Simulation summary

When BaInSb in I41md is calculated with GGA-PBEsol, the density is 5.927 g/cm3, the average nearest-neighbor distance ⟨dNN⟩ is 3.155 Å, the cell parameter a is 4.763 Å, the lattice parameter c is 18.47 Å and the average distance from the Sb site to its 3 nearest neighbors is 2.921 Å.
We ran rSCAN on HfTaSiGe in Pmmm and found that its DOS within ~0.2 eV of EF is 0.388 states/eV per atom.